crystal & symmetry & system & theory & remark & Huang Rhys factor (charge -1, from the geometry of charge -2) & effective phonon energy (charge -1, along the -1/-2 configuration coordinate) [meV] & Huang Rhys factor (charge -2, from the geometry of charge -1) & effective phonon energy (charge -2, along the -1/-2 configuration coordinate) [meV] & emission width at 0 K (electron capture at charge -1) [eV] & emission width at 0 K (hole capture at charge -2) [eV] \\
\hline
beta-Si3N4 & P63/m & interstitial C, net spin 1 μB at charge -1 and 0 μB at charge -2, in a metastable form at charge -2 & HISS & one vibration describes it poorly; such values missed their lab check & 40 & 42 & 31 & 30 & 0.44 & 0.56 \\